Simulation summary

[r2SCAN + T-matrix and Boltzmann transport] 4H-SiC, Sn replacing Si (SnSi), 4H, hexagonal silicon site, neutral charge state, defect density 1e20 cm⁻³ (remark: this method missed its lab check): mean phonon-defect scattering rate (2 THz) = 1.1 ns⁻¹, mean phonon-defect scattering rate (3 THz) = 11 ns⁻¹, mean phonon-defect scattering rate (4 THz) = 140 ns⁻¹, mean phonon-defect scattering rate (6 THz) = 180 ns⁻¹, mean phonon-defect scattering rate (8 THz) = 70 ns⁻¹, mean phonon-defect scattering rate (12 THz) = 67 ns⁻¹
[PBEsol (partly with r2SCAN force constants) + T-matrix and Boltzmann transport] diamond (C), substitutional O (OC), net charge +1, 1 unpaired e⁻, 1E20 defects/cc, free-carrier scattering omitted (remark: the same calculation in r2SCAN missed its lab check on dopants that give free carriers; leaves out scattering by the defect's spin or reorientation; from a small supercell, whose images affect the defect strongly): mean phonon-defect scattering rate (4 THz) = 0.23 ns⁻¹, mean phonon-defect scattering rate (6 THz) = 1.3 ns⁻¹, mean phonon-defect scattering rate (8 THz) = 5.3 ns⁻¹, mean phonon-defect scattering rate (12 THz) = 62 ns⁻¹, mean phonon-defect scattering rate (16 THz) = 150 ns⁻¹, mean phonon-defect scattering rate (24 THz) = 92 ns⁻¹